amorphous indium gallium oxide with an atomic In:Ga ratio of 1:2, Ga atom (bonded to 5 O; 3.91 Å from the defect) at an O vacancy (charge +2; the missing O was bonded to 3 In and 1 Ga; nearest metals In at 2.3 Å, In at 2.3 Å, Ga at 2.5 Å, In at 2.9 Å and Ga at 3.6 Å) by HSE06 on r2SCAN geometries (remark: such values missed their lab check; a learned potential made the glass; includes a lasting rearrangement of the glass) => quadrupole coupling C_Q of ⁷¹Ga -22.2 MHz
Ge(100)-(2×1) with one H on each dimer atom and adsorbed RuO4, not dissociated, surface concentration 0.78E14 cm-2 by r2SCAN+rVV10 (remark: the gap nearly closes, so it's sensitive to the cell and method; at best metastable, as a reacted form is lower in r2SCAN+rVV10) => deformation energy of the surface 0.05 eV, deformation energy of the adsorbate 0.04 eV, interaction energy of the deformed adsorbate and surface -0.68 eV, nonlocal dispersion term of the adsorption energy -0.35 eV, zero-point energy change on adsorption 0.00 eV, highest harmonic wavenumber of the adsorbate 954 cm-1
RuCp2 adsorbed on α-cristobalite SiO2(101) with 4.9 Cl per nm², coverage 0.61 per nm², intact by ωB97M-V//r2SCAN+rVV10 (remark: not checked against measurements) => adsorption energy (negative if bound) -0.55 eV
dissociation of adsorbed N2H4 into 2 adsorbed NH2 on Ru(10-15) at a Cp precoverage of 1.8 nm⁻², slab area 1.69 × 10⁻¹⁴ cm² per cell by r2SCAN+rVV10//rev-vdW-DF2 (remark: the same calculation in rev-vdW-DF2 missed its lab check on clean surfaces' barriers; any barrier to entering the layer is left out) => energy of the transition state relative to the gas-phase reactant -1.61 eV
interstitial oxygen close to the interface of o-HfO2(100) with amorphous SiO2, 0.1 Å into the orthorhombic HfO2 from interface 1, bonded to 1 Hf + 1 O at charge +1, bonded to 1 Hf + 1 Si at charge -2 by TASK (remark: one site in one model; a metastable level in HSE06; the same calculation in HSE06 missed its lab check) => transition level above valence band of orthorhombic HfO2 (0/-1) 1.74 eV, transition level above valence band of orthorhombic HfO2 (-1/-2) 0.60 eV
NbOI2-type monolayer NbOI2, εxx = εyy = -1%, geometry optimized from a polar structure by GGA-PBEsol (remark: the same calculation in r2SCAN+rVV10 missed its lab check; it has no polar well) => polar displacement of the metals along the metal-oxygen chain axis 0.000 Å
Al(CH3)F2(a) → Al(CH3)F(a) + F(a) on the Al-terminated (10-11) face of Ni2Al3 by harmonic transition-state theory on r2SCAN+rVV10//rev-vdW-DF2 (remark: the same calculation in rev-vdW-DF2 missed its lab check on barriers) => log10 of the forward rate constant in s⁻¹ (200 °C) 6.8, log10 of the forward rate constant in s⁻¹ (300 °C) 7.9, log10 of the forward rate constant in s⁻¹ (400 °C) 8.7, log10 of the backward rate constant in s⁻¹ (300 °C, per site at unit coverages) 10.9, log10 of the reaction probability per collision from the gas (300 °C) 0.0
beta-Ga2O3 (C2/m), B on Ga's site, on the 4i site with 4 O neighbours at a mean 1.85 Å by HSE => displacement of the B atom from the lattice site (charge +1) 0.66 Å
W on the Mo site at the (114)[1-10] symmetric tilt grain boundary in C11b MoSi2, areal solute density 1/0.81 nm⁻² by GGA-PBEsol (remark: not checked against measurements) => segregation energy from a substitutional site in bulk MoSi2 (negative if bound) (most stable site) 0.01 eV
Ta(110) (clean surface), surface Ta atom (bonded to 10 Ta, and to Cl and Hf of the adsorbate; 0.1 Å below the adsorbate-free surface's top heavy atom; one of 2 alike) beside intact adsorbed HfCl4, adsorption density 0.81 nm⁻² by r2SCAN on r2SCAN+rVV10 geometries (remark: partly dissociated, with a bond stretched by over 18%) => Bader charge of Ta (ground state) 0.05 e, Bader charge of Ta (with the core hole, counting its charge) -0.71 e
hydroxylated m-HfO2(-111) surface (OH coverage: 2.3 nm⁻² terminal, 2.3 nm⁻² bridging), band of the C-H stretch of CH2 bonded to C and Ga (the lower in wavenumber of 2 such; one mode per cell) at the reacting site after the step O-H* + GaEt3 → O-GaEt2* + C2H6, computational cell 1.3 nm² in area by GGA-PBEsol (remark: not checked against measurements; the product may have lower forms) => infrared intensity (per cell, field normal to the surface) 9.8 km/mol
gas-phase complex formed between RuCl4 and (CH3)2NNH2 before protolysis releases HCl and leaves Ru(CH3N(CH3)NH)Cl3, spin-zero state by ωB97M-V//ωB97X-D3(BJ) (remark: not checked against measurements; a ground state's spin is unsure) => enthalpy at 298 K relative to the separated reactants -116.7 kJ/mol